| crystal | symmetry | case | functional | remark | result | experiment |
|---|---|---|---|---|---|---|
| Ti2PbSrO6 | Pmm2, #25 | lattice fixed to that of CaPbTi2O6 | N12 | - | computed Eg 2.2 eV | Pb0.5Sr0.5TiO3 (alloy): optical gap = 3.55 eV (film) |
| CdAg2GeSe2Te2 | C2, #5 | uniaxial [010] strain of +1%, laterally clamped | HSE06 | - | computed Eg 0.7 eV | - |
| IrCo2Si3 | P4/mmm, #123 | - | PBEsol | - | formation energy -0.5 eV/atom | - |
| Si5C3 | R3m | - | HSE12s | - | volume 12 A^3/atom | - |
| Cd8S6SeTe | R3m, #160 | +2% [0001] uniaxial strain | r²SCAN50 | - | computed minimum direct band gap 2.686 eV; strain energy 2.482 meV/atom; longitudinal stress in uniaxial tension (+) or compression (−) 1.527 GPa | - |
| Y3MgN | Pm-3m, #221 | - | HSE06 | - | polycrystalline Poisson's ratio ν (Hill average) 0.238; speed of sound (longitudinal, polycrystalline) 5.691 km/s; vt (polycrystal) 3.337 km/s; Debye temperature derived from elastic moduli 385.9 K | - |
| Pb2Zn2S3Te | P3m1 | - | WC | - | formation energy -0.4 eV/atom | - |
| Zr2N2Te | P63/mmc, #194 | (0001) plane strained biaxially by -1% | HSE06 | - | min. optical phonon freq. at Γ (imag. as negative) 69.41 cm^-1 | - |
| Sr4AgAs | P2/m | - | HISS | - | computed Eg 0.0 eV | - |
| AuPtRhZr | Pmmm, #47 | - | SCAN | doubtful: it includes the strain energy of another functional's geometry | formation energy -0.9 eV/atom | - |
| Rb5Cs3Te4 | Pm, #6 | - | PBEsol | - | volume 47 A^3/atom | - |
| PbMg4SeTe4 | I4/mmm | at 6 GPa | r2SCAN | doubtful: two programs disagree under PBEsol | ⟨ε∞⟩ 10.09; directionally averaged long-wavelength refractive index 3.177 | - |
| Al4Ga2P3Sb3 | P-4m2, #115 | - | AM05 | - | hole effective mass mh* harmonically averaged over directions 0.189 m₀ | - |
| Hg4S2SeTe | Cm, #8 | - | HSE12s+SOC | - | computed Eg 0.0 eV | - |
| Bi3SnIn2Au4Sb2 | I-42m, #121 | - | r2SCAN | - | ρ 10.43 g/cc; average nearest-neighbor distance ⟨dNN⟩ 2.901 Å; unit cell dimension a 6.846 Å; unit cell dimension c 13.64 Å; mean nearest-neighbour (NN) distance of tin for a coordination number of 4 2.804 Å; mean nearest-neighbour (NN) distance of bismuth for a coordination number of 4 3.017 Å | - |
| dipotassium pentafluoroaluminate | P4/mmm, #123 | - | HSE06 | - | computed Eg 8.5 eV | - |